Simulation summary

Formula  Symmetry  Case  Functional  Remark  Surface energy σ [J m⁻²]
Fe3 La1 Ta2(110) slab  P4/mmm, no. 123  slab thickness = 4.3 Å  HSE06  doubtful: it includes the strain energy of another functional's geometry  0.9
LaCoSb2  P4/nmm  (101) surface, 8.0 Å film  PBEsol  -  0.8
Mn1 Sc1 Si1(100) slab  P4/nmm, no. 129  slab thickness = 9.4 Å  TM  doubtful: it includes the strain energy of another functional's geometry  2.3
HfTiCu  P4/nmm  (001) surface, 10.6 Å film  PBEsol  -  2.6
B2 C1 Y1(100) slab  Pbam, no. 55  slab thickness = 6.7 Å  LDA  doubtful: it includes the strain energy of another functional's geometry  2.9
As1 Ba1 Sb1(11-20) slab  P3m1, no. 156  slab thickness = 14.4 Å  rev-vdW-DF2  doubtful: it includes the strain energy of another functional's geometry  0.4
lanthanum monogermanide(100) slab  Cmcm, no. 63  slab thickness = 9.1 Å  PBEsol  -  1.3
In1 Sn1(11-20) slab  P-6m2, no. 187  slab thickness = 4.9 Å  HSE06  doubtful: it includes the strain energy of another functional's geometry  0.4
tantalum dioxide(010) slab  P21/c, no. 14  slab thickness = 9.6 Å  HSE06  -  1.2
Ba1 Cu2 Ni1(11-20) slab  R-3m, no. 166  slab thickness = 4.2 Å  r2SCAN+rVV10  -  1.2
MgCd4O5  I4/mmm  (110) surface, 9.3 Å film  LDA  doubtful: it includes the strain energy of another functional's geometry  1.0
Ga1 Hf4 In1 N2(11-20) slab  P-6m2, no. 187  slab thickness = 4.8 Å  r²SCAN  -  1.9
Al4 Cu1(10-11) slab  R-3m, no. 166  slab thickness = 4.9 Å  SevenNet-0 (machine-learned potential)  -  0.8
rubidium copper trichloride(100) slab  I4/mcm, no. 140  slab thickness = 7.0 Å  BEEF-vdW  doubtful: it includes the strain energy of another functional's geometry  0.2
Mo1 Ta5(110) slab  P4/mmm, no. 123  slab thickness = 4.6 Å  HSE06  doubtful: it includes the strain energy of another functional's geometry  2.8
Pd1 Rh4 Ta5(110) slab  P4/mmm, no. 123  slab thickness = 8.0 Å  r2SCAN+SOC  doubtful: it includes the strain energy of another functional's geometry  2.7
As2 Cs4 Zn1(11-20) slab  R-3m, no. 166  slab thickness = 15.4 Å  PET-OMat-S (machine-learned potential)  -  0.2
F6 Li2 Nb1(10-10) slab  P-31m, no. 162  slab thickness = 12.8 Å  SevenNet-0 (machine-learned potential)  -  0.3
hafnium oxide(100) slab  Pbcn, no. 60  slab thickness = 9.8 Å  HSEsol+SOC  doubtful: it includes the strain energy of another functional's geometry  2.0
MnP-type vanadium monosulfide(010) slab  -  slab thickness = 6.3 Å  PBEsol  -  1.2
Ag1 W6(10-10) slab  R-3, no. 148  slab thickness = 10.3 Å  EAM (force field)  -  2.1
C2 P2 Ti3 V1(11-20) slab  P3m1, no. 156  slab thickness = 7.8 Å  r²SCAN  -  2.4
C2 Hf3 N2 Zr1(11-20) slab  R3m, no. 160  slab thickness = 6.5 Å  HISS  doubtful: it includes the strain energy of another functional's geometry  3.6
Pt1 Rh4(101) slab  I4/m, no. 87  slab thickness = 9.7 Å  r²SCAN  -  2.5